rev-vdW-DF2 gives Ti(N(CH3)2)2Cl2 adsorbed on Al-terminated γ-TiAl(110) precovered with 19.0 Ti per nm² (in-plane cell area 1.37 nm²) (remark: the surface itself rearranges; the layer rearranges into a lower form than its reference; an adsorbed state may be short-lived; it may split as it lands) a C-N bond length within the adsorbate of 1.47 Å and a Ti-Cl bond length within the adsorbate of 2.59 Å.